First-principles data

crystal  theory  remark  0 K dissociation energy [eV]
dissociation of MnF⁻ into Mn and F⁻ in the gas phase  ωB97M-V//ωB97X-D3(BJ)  not checked against measurements  2.40
the gas-phase dissociation SeH(CF3)⁻ → Se(CF3)⁻ + H  ωB97M-V//ωB97X-D3(BJ)  not checked against measurements  0.53
dissociation of MoO$_{2}$I⁻ into MoO$_{2}$ and I⁻ in the gas phase  ωB97M-V//ωB97X-D3(BJ)  not checked against measurements  2.95
the gas-phase dissociation SiMe(vinyl)⁻ → SiMe⁻ + C2H3  ωB97M-V//ωB97X-D3(BJ)  not checked against measurements  3.63
gas-phase reaction Zr(NH$_{2}$)$_{3}$⁻ → Zr(NH$_{2}$)$_{2}$⁻ + NH$_{2}$  ωB97M-V//ωB97X-D3(BJ)  not checked against measurements  4.08
gas-phase dissociation SiCl2(NEtMe)⁺ → SiCl(NEtMe) + Cl⁺  ωB97M-V//ωB97X-D3(BJ)  not checked against measurements  9.08
RuBr$_{2}$⁻ formation by gas-phase elimination of atomic O from RuOBr$_{2}$⁻  ωB97M-V//ωB97X-D3(BJ)  not checked against measurements; unsure, as CCSD(T) disagrees  4.37
gas-phase dissociation HfCl(OMe)⁻ → HfCl + OCH3⁻  ωB97M-V//ωB97X-D3(BJ)  not checked against measurements  4.52
the gas-phase dissociation GeH2F2⁻ → GeHF2 + H⁻  ωB97M-V//ωB97X-D3(BJ)  not checked against measurements  2.90
the gas-phase dissociation RuCpCl(CO)2⁺ → RuCp(CO)2 + Cl⁺  ωB97M-V//ωB97X-D3(BJ)  not checked against measurements  8.43
PbOCl$_{2}$⁺ → Cl⁺ + PbOCl in the gas phase  ωB97M-V//ωB97X-D3(BJ)  not checked against measurements  4.71
gas-phase dissociation Ru(allyl)Cl(CO)3⁺ → Ru(allyl)Cl(CO)2⁺ + CO  ωB97M-V//ωB97X-D3(BJ)  not checked against measurements  1.20